Computed values

compound, symmetry, case, functional, theoretical band gap [eV]
rhombohedral Y2In2GaN5, "R-3m, rhombohedral", fixed Sc2In2GaN5 cell, DFT-r2SCAN, 2.05